Computed values

Q: What does HISS give for a regular O atom near the interface of nitrided SiO2 on the polar faces of 4H-SiC (0.6 Å into the amorphous SiO2 from interface 2, the C face, (000-1), of 4H-SiC against nitrided SiO2, total charge +1, reaction: H in a bond of the channel → H on the interface's O) (remark: one path at one site in one model; not checked against measurements)?
A: The forward reaction barrier is 1.44 eV, the E_a,rev is 2.48 eV and the energy difference between final and initial states, E_f − E_i is -1.04 eV.

Task: estimate the HISS result for a Si dangling bond with back-bonds to two Si and one Ge near the interface between SiO2 and Si0.5Ge0.5(001) pseudomorphic to Si (0.8 Å into the Si0.5Ge0.5 from interface 2, total charge 0, reaction: Si-H + HF → Si-F + H2) (remark: one path at one site in one model; the reactants have a lower arrangement; not checked against measurements).
Answer: forward reaction barrier 1.64 eV and energy difference between final and initial states, E_f − E_i -0.28 eV

Q: What does RPBE give for an O vacancy near the interface of orthorhombic HfO2(100) on amorphous SiO2 (1.9 Å into the amorphous SiO2 from interface 1, total charge 0, reaction: Si-Si + H2O → Si-OH + H-Si) (remark: one path at one site in one model; the bonds that change differ from those named; not checked against measurements)?
A: The forward reaction barrier is 2.28 eV, the E_a,rev is 1.36 eV and the energy difference between final and initial states, E_f − E_i is 0.92 eV.

Q: What does RPBE give for a Si3≡Si• dangling bond near the HfSiO4/Si(001) interface (0.5 Å into the Si from interface 2, the lower (001) face of Si against HfSiO4, total charge 0, reaction: Si-H → H in one of that atom's back bonds) (remark: one path at one site in one model; the same calculation in HSE06 missed its lab check)?
A: The forward reaction barrier is 1.52 eV, the E_a,rev is 0.12 eV and the energy difference between final and initial states, E_f − E_i is 1.40 eV.

Task: estimate the HISS result for a Si dangling bond (backed by three O) near the interface of SiO2 on Si(001) (3.1 Å into the amorphous SiO2 from interface 1, total charge 0, reaction: Si-Cl + H2O → Si-OH + HCl) (remark: one path at one site in one model; the top is that of the reactants' approach, before the bond breaks; the reactants have a lower arrangement; not checked against measurements).
Answer: forward reaction barrier 0.33 eV

Task: estimate the r2SCAN result for a Si dangling bond with back-bonds to two Si and one Ge near the interface between SiO2 and Si0.75Ge0.25(110) pseudomorphic to Si (0.8 Å into the Si0.75Ge0.25 from interface 2, total charge +1, reaction: Si-H + H on an anion → bare Si + H2) (remark: one path at one site in one model; the H2 is bound to the site; the reactants have a lower arrangement; the same calculation in HSE06 missed its lab check).
Answer: forward reaction barrier 0.43 eV and energy difference between final and initial states, E_f − E_i 0.26 eV

Task: estimate the HISS result for Ge dangling bond back-bonded to two Ge and one O near the GeO2/Ge(001) interface (0.9 Å into the Ge from interface 1, total charge 0, reaction: Ge• + NH3 → Ge-NH2 + H) (remark: one path at one site in one model; the dangling bond's spin starts on another atom; the bonds that change differ from those named; the released atom ends up bonded, not free; not checked against measurements).
Answer: forward reaction barrier 1.90 eV, E_a,rev 0.45 eV and energy difference between final and initial states, E_f − E_i 1.45 eV

Task: estimate the HISS result for a dangling bond on an As atom bonded to two Ga and one As, near the interface of Al2O3 deposited on the As-terminated GaAs(001) surface (1.6 Å into the GaAs from interface 2, the lower As-terminated (001) face of GaAs against Al2O3, total charge 0, reaction: As• + NH3 → As-NH2 + H) (remark: one path at one site in one model; the released atom ends up bonded, not free; an end point may not be fully relaxed; more than one step, with one saddle converged; the path dips below its start; the reactants have a lower arrangement; not checked against measurements).
Answer: forward reaction barrier 0.64 eV